Si-containing Σ = 17 (530)[001] symmetrical tilt boundary in BCC Mo, solute coverage of 1.15 nm⁻²
functional: r²SCAN
remark: this method missed its lab check
minimum segregation energy over all sites, relative to the most stable bulk Mo site (negative if bound): -0.64 eV